Simulation summary

Crystal	Space group	Functional	Result
Ca2ZnSb2	Ibam	r2SCAN+rVV10	Bader partial charge averaged over Ca sites 1.42 e; Bader partial charge averaged over Zn sites 0.10 e; Bader partial charge averaged over Sb sites -1.47 e
KPaV2O8	P-3m1	r²SCAN	band gap pressure coefficient 8.6 meV/GPa; theoretical band gap volume deformation potential -0.22 eV; theoretical dE_g^dir/d ln V -0.36 eV; incompressibility K 25.3 GPa
Mg2Co3CrS8	R-3m	r2SCAN shifted to the HSE06 gap	ordinary refractive index at 589 nm 3.30; n_c(589 nm) 3.19
L21 Ru2HfSn	-	r²SCAN	real dielectric function ε_1(633 nm) 22; Im(ε) at 633 nm 23